Simulation summary

At the HSE06 (partly with r2SCAN force constants) + T-matrix and Boltzmann transport level, a hydrogen interstitial in 4H-carborundum (4H phase, 1 × 10^20 cm^-3 of defects with charge +1, ignoring scattering by free carriers, mean over crystal directions) (remark: the same calculation in r2SCAN missed its lab check on dopants that give free carriers; the defect's scattering is probably a little low; rough, as an atom is too loosely held to be harmonic) shows a lattice thermal conductivity at 300 K (with only the defect's force-constant change, as if it had no mass) of 241 W/(m K).